First-principles data

Formula, Symmetry, System, Theory, Remark, Result
Zn₃S₂Se, "P3m1, No. 156", -1.5% biaxial strain in the (0001) plane, DFT-PBEsol, -, E_strained − E_unstrained 4.825 meV/atom; mean biaxial stress (tension positive) -2.327 GPa
Zn₃In₂S₆, "P3m1, No. 156", +3.6% biaxial strain in the (0001) plane, PBE+D3, -, E_strained − E_unstrained 17.64 meV/atom; mean biaxial stress (tension positive) 3.293 GPa
Nb₂O₅, "P2/m, No. 10", "-3% uniaxial strain along [010], other dimensions held", DFT-r2SCAN, -, E_strained − E_unstrained 21.20 meV/atom; uniaxial stress (tension positive) -15.43 GPa
HfZrNb₂O₈, "Pmm2, No. 25", +1% biaxial strain in the (001) plane, DFT-PBEsol, -, E_strained − E_unstrained 3.683 meV/atom; mean biaxial stress (tension positive) 5.679 GPa
NiAgCu2, P21/m, "-3% biaxial strain in the (010) plane, other dimensions held", EAM (force field), -, E_strained − E_unstrained 21.37 meV/atom; mean biaxial stress (tension positive) -9.120 GPa
Co₂NiSi₆, "P-3m1, No. 164", -3.6% biaxial strain in the (0001) plane, GFN1-xTB (tight binding), -, E_strained − E_unstrained 23.75 meV/atom; mean biaxial stress (tension positive) -4.725 GPa
cubic pyrochlore Y₂Ge₂O₇, -, +1.2% uniaxial strain along [111], PET-MAD-S 1.6 (machine-learned potential), -, E_strained − E_unstrained 1.479 meV/atom; uniaxial stress (tension positive) 3.560 GPa
CsCl, Pm-3m, -3% biaxial strain in the (110) plane, DFT-PBE, -, E_strained − E_unstrained 6.841 meV/atom; mean biaxial stress (tension positive) -0.990 GPa
BaTiO₃, "Amm2, No. 38", +1% biaxial strain in the (001) plane, rigid-ion Morse (force field), doubtful, E_strained − E_unstrained 2.710 meV/atom; mean biaxial stress (tension positive) 3.336 GPa
HgZnS₂, "P6₃mc, No. 186", +1.6% uniaxial strain along [11-20], Stillinger-Weber (force field), -, E_strained − E_unstrained 1.521 meV/atom; uniaxial stress (tension positive) 1.375 GPa
SnGe₃, "P3m1, No. 156", -0.8% biaxial strain in the (0001) plane, GFN1-xTB (tight binding), -, E_strained − E_unstrained 1.198 meV/atom; mean biaxial stress (tension positive) -0.917 GPa
TiCo, "Pm-3m, No. 221", +1.5% biaxial strain in the (001) plane, MEAM (force field), -, E_strained − E_unstrained 5.770 meV/atom; mean biaxial stress (tension positive) 4.936 GPa
Sc₃InN₄, "R-3m, No. 166", -3% biaxial strain in the (0001) plane, DFT-PBEsol, doubtful, E_strained − E_unstrained 32.95 meV/atom
AlGaHfMoO₈, "Cm, No. 8", +2.4% biaxial strain in the (010) plane, PET-MAD-S 1.6 (machine-learned potential), -, E_strained − E_unstrained 12.63 meV/atom; mean biaxial stress (tension positive) 6.460 GPa
KCoF₃, "P4/mmm, No. 123", "+1.6% uniaxial strain along [110], other dimensions held", MACE-MPA-0 (machine-learned potential), -, E_strained − E_unstrained 1.023 meV/atom; uniaxial stress (tension positive) 1.422 GPa
CdSnS2, R3m, +0.75% uniaxial strain along [1-100], PET-OMAD-S+D3(BJ) (machine-learned potential), -, E_strained − E_unstrained 0.063 meV/atom; uniaxial stress (tension positive) 0.170 GPa
RuNbO₄, "Cmmm, No. 65", +1.6% uniaxial strain along [100], MACE-MPA-0 (machine-learned potential), -, E_strained − E_unstrained 2.300 meV/atom; uniaxial stress (tension positive) 3.912 GPa
wurtzite CdS, P63mc, -2.4% uniaxial strain along [0001], DFT-PBEsol, -, E_strained − E_unstrained 2.837 meV/atom; uniaxial stress (tension positive) -1.510 GPa
CuGaAsBr, I212121, +2.25% shear strain between [100] and [010], MACE-MPA-0 (machine-learned potential), -, E_strained − E_unstrained 0.811 meV/atom; τ 0.467 GPa
AlTaO₄, "Cmc2₁, No. 36", -1.5% biaxial strain in the (001) plane, PET-OMat-S (machine-learned potential), -, E_strained − E_unstrained 4.960 meV/atom; mean biaxial stress (tension positive) -4.375 GPa
zinc-blende HgSe, F-43m, -0.75% biaxial strain in the (001) plane, DFT (LDA), -, E_strained − E_unstrained 0.370 meV/atom; mean biaxial stress (tension positive) -0.293 GPa
Sc2Ta2GaAs, F222, -1.6% biaxial strain in the (010) plane, DFT-PBE, -, E_strained − E_unstrained 6.787 meV/atom; mean biaxial stress (tension positive) -3.894 GPa
TiC, "P6₃/mmc, No. 194", "+2% biaxial strain in the (10-10) plane, other dimensions held", DFT-PBEsol, doubtful, E_strained − E_unstrained 13.82 meV/atom
ScTaO₄, "Cmc2₁, No. 36", +1.6% biaxial strain in the (100) plane, SevenNet-l3i5 (machine-learned potential), -, E_strained − E_unstrained 4.209 meV/atom; mean biaxial stress (tension positive) 3.109 GPa